Calculations on V_O with added S near the a-SiO2/a-InGaZnO4 interface (model 2) (within non-crystalline InGaZnO4, 1.3 Å from interface no. 2) with r2SCAN (remark: one site in one model; the glass itself may hold the carrier; the passivant doesn't stay bonded at the defect; includes a wider rearrangement of the stack; an unsure charge correction; its depth differs with its charge; the same calculation in HSE06 missed its lab check) yield a (+6/+4) charge transition level above the VBM of amorphous InGaZnO4 of 0.89 eV.

Calculations on interstitial-type O defect near the boundary of non-crystalline HfO2 on non-crystalline InGaZnO4 (0.7 Å into amorphous InGaZnO4 from interface 2, bonded to 1 Hf + 1 In + 1 O at charge +1 and to 2 Hf + 1 In at charge -2) with HSE06 (remark: one site in one model; the glass itself may hold the carrier; the defect moves or rebonds away from this site; this method missed its lab check) yield a (0/-2) charge transition level above the VBM of amorphous InGaZnO4 of 2.55 eV, a thermodynamic transition level (0/-2), energy below the conduction band minimum of amorphous InGaZnO4 of 0.07 eV, a (0/-2) charge transition level above the VBM of amorphous HfO2 of 2.02 eV and a thermodynamic transition level (0/-2), energy below the conduction band minimum of amorphous HfO2 of 3.54 eV.

With HISS, we obtain for an O vacancy with added N near the interface of amorphous Al2O3 on amorphous InGaZnO4 (6.6 Å into the amorphous InGaZnO4 from interface 2) (remark: one site in one model; a metastable level in HSE06; includes a wider rearrangement of the stack; an unsure charge correction; its depth differs with its charge; the same calculation in HSE06 missed its lab check) a (+2/+1) charge transition level above the VBM of amorphous InGaZnO4 of 2.22 eV.